Calculated properties

tetragonal Ti$_2$CoAl$_5$ (space group P4/mmm) (at 4.5 GPa) was studied in LDA+SOC, where its electronic density of states near the Fermi level (within about 0.2 eV) equals 0.673 states/eV per atom, its maximum atom-resolved spin moment equals 0.226 Bohr magnetons and its largest orbital moment magnitude on any atom equals 0.016 Bohr magnetons.
Within r²SCAN, orthorhombic Ba$_2$Mg$_6$Si$_2$Ge (space group Imm2) is found to have an electronic density of states near the Fermi level (within about 0.4 eV) of 0.359 states/eV per atom and a relative energy E$_{rel}$ (reference: Amm2 ordering) of 0.041 meV atom⁻¹.
Within r2SCAN+D3(BJ), AmNTe (space group P4/nmm) is found to have a heat of formation of -0.96 eV atom⁻¹.
monoclinic C$_5$H$_5$ClIP (space group P2$_1$/m) was studied in r2SCAN+D3(BJ)-ATM, where its heat of formation equals -0.03 eV atom⁻¹.
Within HSE, double perovskite Cs$_2$ScAgBr$_6$ is found to have a theoretical density of 4.371 g cm⁻³, an avg. NN distance r$_{NN}$ of 2.933 Å, a cell parameter a of 11.09 Å and a d$_{avg}$ (Br site to first-shell neighbours) of 2.657 Å.
Within PBEsol+SOC, tetragonal manganese(II) hydride (space group I4/mmm) (at 10 GPa) (remark: not the ground state) is found to have a theoretical bandgap energy of 0.00 eV.
monoclinic Fe$_3$RuNi$_8$ (space group C2/m) was studied in GGA-PBEsol, where its theoretical density equals 9.367 g cm⁻³, its avg. NN distance r$_{NN}$ equals 2.460 Å, its cell parameter a equals 8.669 Å, its unit-cell edge length b equals 4.958 Å, its c equals 6.090 Å and its cell angle beta (conventional cell) equals 90.81 °.
monoclinic C$_5$FeO$_5$ (space group C2/c) (at 3 GPa) was studied in r2SCAN+D3(BJ), where its lowest optical phonon frequency at Γ (imaginary shown as negative) equals 46.36 cm^-1.
Within LDA, Cs4RbKSb2 (space group No. 187) is found to have a theoretical minimum vertical band gap of 0.511 eV.
Within HSE, Mo4Mn5CrCo2 (space group C2/m) is found to have an elastic Debye temperature θ$_D$ of 502.6 K.
Within GGA-PBEsol, tetragonal V$_2$MoNi (space group P4/mmm) is found to have a second-order elastic constant C$_{13}$ of 190.8 GPa, a second-order elastic constant C$_{33}$ of 316.3 GPa, a second-order elastic constant C$_{44}$ of 89.11 GPa, a Poisson's ratio (Voigt–Reuss–Hill average) of 0.338, a polycrystalline longitudinal elastic wave velocity v$_l$ of 6.418 km s⁻¹ and an isotropic aggregate V$_S$ of 3.175 km s⁻¹.
Within PET-OMAD-S (machine-learned potential), PdAu (space group R-3m) (+1.5% biaxial strain in the (11-20) plane) is found to have an energy relative to the unstrained structure of 5.021 meV atom⁻¹ and an average in-plane stress (tensile positive) of 3.401 GPa.